{"compound": "HfSiO4", "space_group": "I41/amd", "system": "La on Hf's site next to N on O's site, in its lowest form at each charge", "method": "DD-r2SCAN", "remark": "the pair may not be bound; the supercell may bias an open shell's anisotropy; not checked against measurements", "gradient of formation energy against tensile biaxial strain, (001) plane, charge -1, p-type limit (E_F at VBM) [meV/%]": -428, "strain derivative of the defect formation energy for uniaxial stress along [100] (tensile strain positive), charge state -1, E_F at the VBM, minimum over defect orientations [meV/%]": -221, "maximum strain derivative of the defect formation energy over orientations, uniaxial tension along [100], charge state -1, Fermi level at the VBM [meV/%]": -185}
{"compound": "α-quartz SiO2", "space_group": "P3221", "system": "Sn on Si's site next to interstitial Cu, in its lowest form at each charge", "method": "HSEsol", "remark": "the supercell may bias an open shell's anisotropy; not checked against measurements", "gradient of formation energy against tensile biaxial strain, (001) plane, charge +2, p-type limit (E_F at VBM) [meV/%]": -66, "strain derivative of the defect formation energy for uniaxial stress along [100] (tensile strain positive), charge state +2, E_F at the VBM, minimum over defect orientations [meV/%]": -91, "maximum strain derivative of the defect formation energy over orientations, uniaxial tension along [100], charge state +2, Fermi level at the VBM [meV/%]": 17}